cubic RhAsSe [P213], -1.5% biaxial strain parallel to (111); DFT-r2SCAN (remark: without LO-TO splitting); highest optical phonon frequency at Γ: 285 cm-1
rhombohedral Y5AlSb6 (yttrium aluminum antimonide) [R3]; DFT-r2SCAN; atomic volume: 35.7 Å^3/atom
monoclinic CaMgC2N4 [P2/m]; DFT-r2SCAN; atomic volume: 12.6 Å^3/atom
LiZrCu4 [F-43m]; DFT-r2SCAN; formation enthalpy: -0.11 eV atom⁻¹